First-principles data

| compound | space group | system | theory | lowest optical phonon at the zone centre (negative if imaginary) [cm⁻¹] |
|---|---|---|---|---|
| Bi2 Hg1 Sn1 | I-42d | - | PET-OMat-S (machine-learned potential) | 15.23 |
| Lu3 Zr1 | Pm-3m | - | DFT-r2SCAN | 92.38 |
| Rh1 Sc2 Zn1 | P4/mmm | - | PET-MAD-S 1.6 (machine-learned potential) | 123.9 |
| Cu1 Sn1 Sr1 | P63/mmc | on the lattice of SrCuGe | DFT-r2SCAN | 26.04 |
| CdZn3SeTe3 | Amm2 | +1% biaxial strain in the (010) plane, other dimensions held | DFT-PBEsol | 38.75 |
| Sc2AsTe | P63/mmc | -3% biaxial strain in the (0001) plane | DFT-PBEsol | 83.99 |
| BaAlCu2 | R3m | - | SevenNet-l3i5 (machine-learned potential) | 51.83 |
| zinc-blende GaSb | F-43m | +6.75% shear strain between [110] and [001] | vdW-DF-C09 | 213.3 |
| Ba1 Hg1 In1 Pd1 | R3m | - | HSEsol | 48.38 |
| Ca1 H4 Na1 Rb1 | I4mm | - | PET-MAD-S 1.6 (machine-learned potential) | -153.4 |
| In1 Zn1 Zr2 | Pmmm | - | DFT-HSE06 | 115.3 |
| Cd1 Pb3 S5 Sn1 | R3m | +0.5% uniaxial strain along [0001] | DFT-PBEsol | 35.67 |
| Y2In | P63/mmc | +2.4% uniaxial strain along [1-100], other dimensions held | DFT-r2SCAN | 68.06 |
| magnesium silicon arsenide | Pna21 | - | DFT-HSE06 | 65.35 |
| Cd4 Mg2 S1 Se3 Te2 | C2 | - | DFT-r2SCAN | 39.77 |
| Ge2 Hg1 Ni1 Y1 | I-4m2 | +2.25% biaxial strain in the (001) plane | DFT-PBEsol | -26.44 |